Simulation summary

According to BEEF-vdW on rev-vdW-DF2 geometries, an ordered monolayer of the carboxylic acid C7H5F9O2 (R-COOH → RCOO* + ½ H2, R = 1H,1H,2H,2H-perfluorohexyl) on bare (111)-oriented nickel surface (remark: this kind of calculation missed its lab check) has an energetically most favorable coverage on a per-molecule basis (out of 2.4, 2.75 and 3.21) of 3.21 molecules/nm².

According to optB88-vdW on rev-vdW-DF2 geometries, an ordered monolayer of the phosphonic acid C12H27O3P (R-PO(OH)2 → RPO3H* + H*, R = dodecyl, H* on a surface anion) on clean rutile SnO2(110) (remark: this kind of calculation missed its lab check; sensitive to the slab's thickness; at one density or more, not every molecule is bonded to the surface; at one density or more, a proton has passed between the heads, so the equation gives their average form; at one density or more, protons moved, so the layer isn't quite the equation's product) has an energetically most favorable coverage on a per-molecule basis (out of 2.33, 3.11 and 4.66) of 2.33 molecules/nm².

At the r²SCAN+rVV10 on rev-vdW-DF2 geometries level, an ordered monolayer of the thiol C6H6S (R-SH → RS* + H*, R = phenyl, H* on a surface anion) on uncovered (10-10) surface of hexagonal wurtzite-type ZnO (remark: this kind of calculation missed its lab check) shows an energetically most favorable coverage on a per-molecule basis (out of 2.39, 2.98 and 3.98) of 2.39 molecules/nm².

According to optB88-vdW on rev-vdW-DF2 geometries, an ordered monolayer of the phosphonic acid C4H11O3P (R-PO(OH)2 → RPO3H* + ½ H2, R = butyl) on bare (111)-oriented palladium surface (remark: this kind of calculation missed its lab check; r2SCAN+rVV10's magnetism here may be an artefact) has an energetically most favorable coverage on a per-molecule basis (out of 3.81, 4.36 and 5.09) of 3.81 molecules/nm².

At the rev-vdW-DF2 level, an ordered monolayer of the phosphonic acid C18H39O3P (R-PO(OH)2 → RPO3H* + H*, R = octadecyl, H* on a surface anion) on bare Ga2O3(010) in its β phase (remark: this kind of calculation missed its lab check; at one density or more, protons moved, so the layer isn't quite the equation's product; at one density or more, includes a rearrangement of the surface) shows an energetically most favorable coverage on a per-molecule basis (out of 1.46, 2.91 and 4.37) of 1.46 molecules/nm².

According to BEEF-vdW on rev-vdW-DF2 geometries, an ordered monolayer of the carboxylic acid C12H25NO2 (R-COOH → RCOO* + ½ H2, R = 11-aminoundecyl) on bare (111)-oriented silver surface (remark: this kind of calculation missed its lab check) has an energetically most favorable coverage on a per-molecule basis (out of 3.97, 4.63 and 5.56) of 4.63 molecules/nm².

At the rev-vdW-DF2 level, an ordered monolayer of the carboxylic acid C5H10O2 (R-COOH → RCOO* + ½ H2, R = butyl) on bare ZrN(100) (remark: this kind of calculation missed its lab check) shows an energetically most favorable coverage on a per-molecule basis (out of 3.18, 3.82 and 4.77) of 3.18 molecules/nm².

At the BEEF-vdW on rev-vdW-DF2 geometries level, an ordered monolayer of the carboxylic acid C13H23F3O2 (R-COOH → RCOO* + ½ H2, R = 12,12,12-trifluorododecyl) on bare Cu(100) (remark: this kind of calculation missed its lab check) shows an energetically most favorable coverage on a per-molecule basis (out of 3.16, 3.94 and 4.51) of 4.51 molecules/nm².

At the optB88-vdW on rev-vdW-DF2 geometries level, an ordered monolayer of the carboxylic acid C8H8O2 (R-COOH → RCOO* + H*, R = benzyl, H* on a surface anion) on bare α-Al2O3(0001) (remark: this kind of calculation missed its lab check; at one density or more, includes a rearrangement of the surface) shows an energetically most favorable coverage on a per-molecule basis (out of 2.56, 3.41 and 5.11) of 2.56 molecules/nm².

At the rev-vdW-DF2 level, an ordered monolayer of the sulfonic acid C12H26O3S (R-SO3H → RSO3* + H*, R = dodecyl, H* on a surface anion) on clean RuO2(110) (remark: this kind of calculation missed its lab check; r2SCAN+rVV10's magnetism here may be an artefact; at one density or more, not every molecule is bonded to the surface; at one density or more, protons moved, so the layer isn't quite the equation's product; at one density or more, without spin, though the layer may be magnetic) shows an energetically most favorable coverage on a per-molecule basis (out of 2.55, 3.4 and 5.1) of 2.55 molecules/nm².

At the rev-vdW-DF2 level, an ordered monolayer of the silanetriol C6H3F5O3Si (O-H* + R-Si(OH)3 → O-Si(OH)2R* + H2O, R = pentafluorophenyl) on silanol-terminated alpha-quartz SiO2(0001) (9.7 OH nm⁻², all geminal) (remark: this kind of calculation missed its lab check; the silanes aren't cross-linked; at one density or more, includes a rearrangement of the surface) shows a coverage Γ with the lowest energy per adsorbed molecule (2.44 or 3.25) of 2.44 molecules/nm².

According to r²SCAN+rVV10 on rev-vdW-DF2 geometries, an ordered monolayer of the thiol C4H10S (R-SH → RS* + ½ H2, R = butyl) on bare (10-10)-oriented ruthenium surface (remark: this kind of calculation missed its lab check) has a coverage Γ with the lowest energy per adsorbed molecule (3.49 or 4.36) of 4.36 molecules/nm².

According to r²SCAN+rVV10 on rev-vdW-DF2 geometries, an ordered monolayer of the thiol C6H6S (R-SH → RS* + ½ H2, R = phenyl) on bare (110)-oriented niobium surface (remark: this kind of calculation missed its lab check; at one density or more, a ring has leant over, and binds through its carbons) has an energetically most favorable coverage on a per-molecule basis (out of 3.72, 4.34 and 5.21) of 3.72 molecules/nm².

At the BEEF-vdW on rev-vdW-DF2 geometries level, an ordered monolayer of the thiol C6H6S (R-SH → RS* + ½ H2, R = phenyl) on bare (0001)-oriented rhenium surface (remark: this kind of calculation missed its lab check; at one density or more, a ring has leant over, and binds through its carbons) shows an energetically most favorable coverage on a per-molecule basis (out of 3.81, 4.36 and 5.08) of 4.36 molecules/nm².

At the BEEF-vdW on rev-vdW-DF2 geometries level, an ordered monolayer of the thiol C12H26S (R-SH → RS* + ½ H2, R = dodecyl) on bare CoSi2(111), ending in a Si-Co-Si trilayer (remark: this kind of calculation missed its lab check) shows an energetically most favorable coverage on a per-molecule basis (out of 3.28, 4.1 and 5.47) of 3.28 molecules/nm².

According to optB88-vdW on rev-vdW-DF2 geometries, an ordered monolayer of the carboxylic acid C7H5F9O2 (R-COOH → RCOO* + ½ H2, R = 1H,1H,2H,2H-perfluorohexyl) on bare (0001)-oriented cobalt surface (remark: this kind of calculation missed its lab check) has an energetically most favorable coverage on a per-molecule basis (out of 2.72, 3.17 and 3.81) of 3.17 molecules/nm².

According to BEEF-vdW on rev-vdW-DF2 geometries, an ordered monolayer of the phosphonic acid C8H19O3P (R-PO(OH)2 → RPO3H* + ½ H2, R = octyl) on clean NiAl(110) (remark: this kind of calculation missed its lab check) has a coverage Γ with the lowest energy per adsorbed molecule (3.46 or 4.33) of 4.33 molecules/nm².

According to r²SCAN+rVV10 on rev-vdW-DF2 geometries, an ordered monolayer of the sulfonic acid C6H6O3S (R-SO3H → RSO3* + H*, R = phenyl, H* on a surface anion) on clean rutile GeO2(110) (remark: this kind of calculation missed its lab check; sensitive to the slab's thickness; at one density or more, not every molecule is bonded to the surface; at one density or more, protons moved, so the layer isn't quite the equation's product) has an energetically most favorable coverage on a per-molecule basis (out of 2.8, 3.74 and 4.2) of 2.80 molecules/nm².

According to optB88-vdW on rev-vdW-DF2 geometries, an ordered monolayer of the aminosilane C16H37NSi (O-H* + R-SiMe2(NMe2) → O-SiMe2R* + HNMe2, R = dodecyl) on Si(111), with one OH on each top Si atom (remark: this kind of calculation missed its lab check; at one density or more, includes a rearrangement of the surface) has an energetically most favorable coverage on a per-molecule basis (out of 2.23, 2.61 and 3.13) of 2.61 molecules/nm².

According to r²SCAN+rVV10 on rev-vdW-DF2 geometries, an ordered monolayer of the phosphonic acid C8H19O3P (R-PO(OH)2 → RPO3H* + ½ H2, R = octyl) on bare Ta(110) (remark: this kind of calculation missed its lab check) has an energetically most favorable coverage on a per-molecule basis (out of 3.72, 4.35 and 5.21) of 3.72 molecules/nm².

At the rev-vdW-DF2 level, an ordered monolayer of the thiol C12H23F3S (R-SH → RS* + ½ H2, R = 12,12,12-trifluorododecyl) on bare (111)-oriented aluminum surface (remark: this kind of calculation missed its lab check) shows an energetically most favorable coverage on a per-molecule basis (out of 3.63, 4.15 and 4.84) of 3.63 molecules/nm².

According to optB88-vdW on rev-vdW-DF2 geometries, an ordered monolayer of the alcohol C4H10O (R-OH → RO* + ½ H2, R = butyl) on clean TiN(100) (remark: this kind of calculation missed its lab check) has an energetically most favorable coverage on a per-molecule basis (out of 3.2, 3.74 and 4.48) of 3.20 molecules/nm².

According to rev-vdW-DF2, an ordered monolayer of C6H6O (R-OH → RO* + H*, R = phenyl, H* on a surface anion) on bare AlN(10-10) (remark: this kind of calculation missed its lab check) has an energetically most favorable coverage on a per-molecule basis (out of 2.59, 3.24 and 4.32) of 3.24 molecules/nm².

At the BEEF-vdW on rev-vdW-DF2 geometries level, an ordered monolayer of the thiol C2H6S (R-SH → RS* + ½ H2, R = ethyl) on bare (111)-oriented platinum surface (remark: this kind of calculation missed its lab check) shows an energetically most favorable coverage on a per-molecule basis (out of 3.75, 4.28 and 5) of 3.75 molecules/nm².

At the r²SCAN+rVV10 on rev-vdW-DF2 geometries level, an ordered monolayer of the carboxylic acid C7HF5O2 (R-COOH → RCOO* + H*, R = pentafluorophenyl, H* on a surface anion) on pristine (001) facet of monoclinic-phase WO3 (remark: this kind of calculation missed its lab check; at one density or more, protons moved, so the layer isn't quite the equation's product) shows a coverage Γ with the lowest energy per adsorbed molecule (1.84 or 3.69) of 1.84 molecules/nm².

According to BEEF-vdW on rev-vdW-DF2 geometries, an ordered monolayer of the phosphonic acid C11H26NO3P (R-PO(OH)2 → RPO3H* + ½ H2, R = 11-aminoundecyl) on bare (110)-oriented tungsten surface (remark: this kind of calculation missed its lab check) has an energetically most favorable coverage on a per-molecule basis (out of 3.54, 4.04 and 4.72) of 4.72 molecules/nm².

At the r²SCAN+rVV10 on rev-vdW-DF2 geometries level, an ordered monolayer of the silanetriol C10H7F17O3Si (O-H* + R-Si(OH)3 → O-Si(OH)2R* + H2O, R = 1H,1H,2H,2H-perfluorodecyl) on OH-terminated 4H-SiC(0001), one OH per outermost Si atom (remark: this kind of calculation missed its lab check; on the hexagonally stacked one of this polytype's two terraces; the silanes aren't cross-linked; at one density or more, the reference surface relaxed to a lower form) shows an energetically most favorable coverage on a per-molecule basis (out of 2.44, 3.05 and 3.49) of 2.44 molecules/nm².

At the r²SCAN+rVV10 on rev-vdW-DF2 geometries level, an ordered monolayer of the thiol C18H38S (R-SH → RS* + ½ H2, R = octadecyl) on bare TiC(100) (remark: this kind of calculation missed its lab check) shows an energetically most favorable coverage on a per-molecule basis (out of 3.57, 4.29 and 5.36) of 3.57 molecules/nm².